Computed values

PBEsol+DMFT gives Au6Pd (space group R-3m, #166) a largest lasting moment of a d shell in the paramagnet of 0.000 μB, a largest instantaneous moment of a d shell of 0.626 μB and a mass enhancement of the quasiparticles of 1.008.

PBE+U predicts that Co2Li2TeO6 (space group C2/m, #12) has a largest spin moment on one atom of 2.710 μB.

PET-OMat-S (machine-learned potential) gives Mn2LaGeSi (space group I4mm, #107) (+1.5% biaxial strain in the (001) plane, other dimensions held) an energy relative to the unstrained cell of 5.477 meV/atom and a mean in-plane stress, positive in tension of 3.113 GPa.

DFT (r2SCAN) gives Cu6WTi2 (space group P6/mmm, #191) (at 4.5 GPa) a density of states within about 0.2 eV of the Fermi level of 0.334 states/eV per atom.